amorphous HfO2 with 6.7 OH per nm², 1,2-ethanedithiol adsorbed, 1.19 nm² cell | transition-state theory on HSE06-D3(BJ)//r²SCAN+rVV10 (remark: not checked against measurements; one patch of a glass that a learned potential made) | Arrhenius E_des for intact molecular desorption at 250 °C 1.26 eV | log10(k_des/s⁻¹) for molecular desorption at 150 °C 2.2 | log10(k_des/s⁻¹) for molecular desorption at 250 °C 5.1 | log10(k_des/s⁻¹) for molecular desorption at 350 °C 7.0 | log10(k_des/s⁻¹) for molecular desorption at 450 °C 8.4
clean (110) surface of tungsten, tricarbonyl(trimethylenemethane)ruthenium adsorbed on a full inhibitor layer of acetylacetone (enol) (bound by Hacac → C5H7O2* + ½ H2; 2.7 per nm²), less one molecule per cell,, slab cell with a surface area of 1.48 nm² | transition-state theory on r²SCAN+rVV10 (remark: not checked against measurements; with estimated vibrations) | Arrhenius E_des for intact molecular desorption at 250 °C 5.04 eV | log10 of the frequency factor for molecular desorption in s⁻¹ at 250 °C 20.3 | log10(k_des/s⁻¹) for molecular desorption at 150 °C -39.8 | log10(k_des/s⁻¹) for molecular desorption at 250 °C -28.3 | log10(k_des/s⁻¹) for molecular desorption at 350 °C -20.5
clean (110) surface of molybdenum, tricarbonyl(cycloheptatriene)molybdenum adsorbed on a full inhibitor layer of acetylacetone (enol) (bound by Hacac → C5H7O2* + ½ H2; 3.3 per nm²), slab cell with a surface area of 1.54 nm² | transition-state theory on r²SCAN+rVV10 (remark: not checked against measurements; with estimated vibrations) | Arrhenius E_des for intact molecular desorption at 250 °C 0.57 eV | log10 of the frequency factor for molecular desorption in s⁻¹ at 250 °C 17.9 | log10(k_des/s⁻¹) for molecular desorption at 150 °C 11.1 | log10(k_des/s⁻¹) for molecular desorption at 250 °C 12.4
dried a-SiO2 substrate with strained Si exposed at the surface and free OH at 1.4 groups/nm², MoO2Cl2 adsorbed on a full inhibitor layer of aniline (bound by aniline → C6H6N* + H*; 1.4 per nm²), less one molecule per cell,, slab cell with a surface area of 1.45 nm² | transition-state theory on HSE06-D3(BJ)//r²SCAN+rVV10 (remark: not checked against measurements; its electronic state is in doubt; one patch of a glass that a learned potential made; the slab has a lower form; with estimated vibrations) | Arrhenius E_des for intact molecular desorption at 400 °C 0.61 eV | log10(k_des/s⁻¹) for molecular desorption at 250 °C 11.4 | log10(k_des/s⁻¹) for molecular desorption at 400 °C 12.7
pristine TiN(100), RuO4 adsorbed on a full inhibitor layer of pivalic acid (bound by tBuCOOH → C5H9O2* + ½ H2; 3.9 per nm²), slab cell with a surface area of 1.78 nm² | transition-state theory on rev-vdW-DF2//r²SCAN+rVV10 (remark: not checked against measurements; each molecule is taken to wait as the bound ion; its electronic state is in doubt; the adsorbed precursor is ionized, so this holds only at about one per cell; the reference layer relaxed to a lower form; with estimated vibrations) | Arrhenius E_des for intact molecular desorption at 250 °C 0.78 eV | log10(k_des/s⁻¹) for molecular desorption at 150 °C 6.1 | log10(k_des/s⁻¹) for molecular desorption at 250 °C 7.9 | log10(k_des/s⁻¹) for molecular desorption at 350 °C 9.1
amorphous Al2O3 surface bearing 7.2 OH groups per nm², octylphosphonic acid adsorbed, slab cell with a surface area of 2.22 nm² | transition-state theory on ωB97M-V//r²SCAN+rVV10 (remark: not checked against measurements; includes a surface proton's move; one patch of a glass that a learned potential made; the slab has a lower form) | Arrhenius E_des for intact molecular desorption at 250 °C 2.82 eV | log10(k_des/s⁻¹) for molecular desorption at 150 °C -10.9 | log10(k_des/s⁻¹) for molecular desorption at 250 °C -4.5 | log10(k_des/s⁻¹) for molecular desorption at 350 °C -0.1 | log10(k_des/s⁻¹) for molecular desorption at 450 °C 3.0
a-Si3N4 with 4.3 NH2/nm² and 4.3 NH/nm², dicarbonyl(methylcyclopentadienyl)(nitrosyl)molybdenum adsorbed on a full inhibitor layer of acetic acid (bound by AcOH + NH2* → C2H3O2* + NH3; 4.3 per nm²), slab cell with a surface area of 1.16 nm² | transition-state theory on rev-vdW-DF2//r²SCAN+rVV10 (remark: not checked against measurements; one patch of a glass that a learned potential made; the slab has a lower form; with estimated vibrations) | Arrhenius E_des for intact molecular desorption at 250 °C 0.64 eV | log10(k_des/s⁻¹) for molecular desorption at 150 °C 10.3 | log10(k_des/s⁻¹) for molecular desorption at 250 °C 11.8 | log10(k_des/s⁻¹) for molecular desorption at 350 °C 12.7
hydroxylated m-ZrO2(-111) with 4.5 × 10¹⁴ bridging OH/cm², bis(cyclopentadienyl)dimethylhafnium adsorbed, slab cell with a surface area of 1.33 nm² | transition-state theory on r²SCAN+rVV10 (remark: not checked against measurements; includes a rearrangement of the surface) | Arrhenius E_des for intact molecular desorption at 250 °C 0.95 eV | log10 of the frequency factor for molecular desorption in s⁻¹ at 250 °C 18.0 | log10(k_des/s⁻¹) for molecular desorption at 150 °C 6.6 | log10(k_des/s⁻¹) for molecular desorption at 250 °C 8.8 | log10(k_des/s⁻¹) for molecular desorption at 350 °C 10.3 | log10(k_des/s⁻¹) for molecular desorption at 450 °C 11.3
amorphous TiO2 surface bearing 4.1 OH groups per nm², H2O adsorbed on a full inhibitor layer of acetylacetone (enol) (bound by Hacac + OH* → C5H7O2* + H2O; 2.0 per nm²), slab cell with a surface area of 1.46 nm² | transition-state theory on ωB97M-V//r²SCAN+rVV10 (remark: r2SCAN+rVV10 missed its lab check on layers' densities and losses; one patch of a glass that a learned potential made) | Arrhenius E_des for intact molecular desorption at 250 °C 0.52 eV | log10(k_des/s⁻¹) for molecular desorption at 150 °C 9.6 | log10(k_des/s⁻¹) for molecular desorption at 250 °C 10.8 | log10(k_des/s⁻¹) for molecular desorption at 350 °C 11.6 | log10(k_des/s⁻¹) for molecular desorption at 450 °C 12.2
AlN(0001) with a mixed 3:1 NH2:NH3 termination, one group on every top Al atom, methoxo(methyl)bis(methylcyclopentadienyl)hafnium adsorbed, slab cell with a surface area of 1.00 nm² | transition-state theory on rev-vdW-DF2//r²SCAN+rVV10 (remark: not checked against measurements; the polar slab has an unscreened field) | Arrhenius E_des for intact molecular desorption at 250 °C 0.62 eV | log10(k_des/s⁻¹) for molecular desorption at 150 °C 10.7 | log10(k_des/s⁻¹) for molecular desorption at 250 °C 12.1 | log10(k_des/s⁻¹) for molecular desorption at 350 °C 13.1
clean (0001) surface of ruthenium, WCl5 adsorbed, slab cell with a surface area of 1.01 nm² | transition-state theory on r²SCAN+rVV10 | Arrhenius E_des for intact molecular desorption at 250 °C 5.24 eV | log10 of the frequency factor for molecular desorption in s⁻¹ at 250 °C 18.6 | log10(k_des/s⁻¹) for molecular desorption at 150 °C -43.8 | log10(k_des/s⁻¹) for molecular desorption at 250 °C -31.9 | log10(k_des/s⁻¹) for molecular desorption at 350 °C -23.8 | log10(k_des/s⁻¹) for molecular desorption at 450 °C -18.0
amorphous Ta2O5 surface bearing 4.7 OH groups per nm², MoCl5 adsorbed on a full inhibitor layer of butanethiol (bound by BuSH + OH* → C4H9S* + H2O; 3.1 per nm²), slab cell with a surface area of 1.27 nm² | transition-state theory on r²SCAN+rVV10 (remark: not checked against measurements; one patch of a glass that a learned potential made; other bonds change too; the slab has a lower form; with estimated vibrations) | Arrhenius E_des for intact molecular desorption at 400 °C 1.25 eV | log10 of the frequency factor for molecular desorption in s⁻¹ at 400 °C 16.9 | log10(k_des/s⁻¹) for molecular desorption at 250 °C 4.8 | log10(k_des/s⁻¹) for molecular desorption at 400 °C 7.6 | log10(k_des/s⁻¹) for molecular desorption at 550 °C 9.2
OH-terminated a-WO3 (4.1 OH/nm²) as a model for tungsten native oxide, tris(acetylacetonato)ruthenium adsorbed, slab cell with a surface area of 1.46 nm² | transition-state theory on HSE06-D3(BJ)//r²SCAN+rVV10 (remark: not checked against measurements; one patch of a glass that a learned potential made) | Arrhenius E_des for intact molecular desorption at 250 °C 1.37 eV | log10(k_des/s⁻¹) for molecular desorption at 150 °C 3.6 | log10(k_des/s⁻¹) for molecular desorption at 250 °C 6.7 | log10(k_des/s⁻¹) for molecular desorption at 350 °C 8.8 | log10(k_des/s⁻¹) for molecular desorption at 450 °C 10.3
OH-terminated hexagonal La2O3(0001) at a coverage of 10.0 OH nm⁻², butanethiol adsorbed, slab cell with a surface area of 1.20 nm² | transition-state theory on ωB97M-V//r²SCAN+rVV10 (remark: not checked against measurements; includes a rearrangement of the surface; the slab has a lower form; the surface has many forms, and lower ones may exist) | Arrhenius E_des for intact molecular desorption at 250 °C 0.66 eV | log10(k_des/s⁻¹) for molecular desorption at 150 °C 9.7 | log10(k_des/s⁻¹) for molecular desorption at 250 °C 11.2 | log10(k_des/s⁻¹) for molecular desorption at 350 °C 12.2 | log10(k_des/s⁻¹) for molecular desorption at 450 °C 12.9
amorphous MoO3, OH coverage 4.1 nm⁻² (native MoOx model), HfCl4 adsorbed on a full inhibitor layer of 3-hexyne (bound by hexyne + H* → C6H11*; 2.7 per nm²), slab cell with a surface area of 1.46 nm² | transition-state theory on r²SCAN+rVV10 (remark: not checked against measurements; one patch of a glass that a learned potential made; with estimated vibrations) | Arrhenius E_des for intact molecular desorption at 250 °C 0.99 eV | log10 of the frequency factor for molecular desorption in s⁻¹ at 250 °C 17.8 | log10(k_des/s⁻¹) for molecular desorption at 150 °C 6.0 | log10(k_des/s⁻¹) for molecular desorption at 250 °C 8.3 | log10(k_des/s⁻¹) for molecular desorption at 350 °C 9.8
Cu2O(100) slab with 5.6 bridge-bonded OH per nm² (native Cu oxide model), H2 adsorbed, slab cell with a surface area of 1.43 nm² | transition-state theory on HSE06-D3(BJ)//r²SCAN+rVV10 (remark: not checked against measurements) | Arrhenius E_des for intact molecular desorption at 250 °C 0.01 eV | log10(k_des/s⁻¹) for molecular desorption at 150 °C 12.1 | log10(k_des/s⁻¹) for molecular desorption at 250 °C 12.1 | log10(k_des/s⁻¹) for molecular desorption at 350 °C 12.1 | log10(k_des/s⁻¹) for molecular desorption at 450 °C 12.1